Calculated properties

DFT-r2SCAN predicts that Zr16N17 (space group P-3m1) has an average volume per atom of 12 A^3/atom. GW (G₀W₀@r²SCAN) gives Li3InV2O8 (space group C2/m) a computed band-gap energy of 5.6 eV.